Calculated properties

Q: What does r2SCAN+rVV10 give for the (201) surface of LuRhGe (Pnma)?
A: The work function φ is 4.00 eV.

Q: What does DFT (r2SCAN) give for AgGe32Si31 (P-43m)?
A: The volume is 21.4 Å³/atom.

Q: What does hybrid DFT (HSE06) give for triclinic Sc$_{15}$W$_{16}$MoN$_{48}$ (P1, #1)?
A: The calculated E$_{gap}$ is 1.10 eV.

Task: estimate the r2SCAN+rVV10 result for Ag2ZrF7 (C2/c).
Answer: volume 11.7 Å³/atom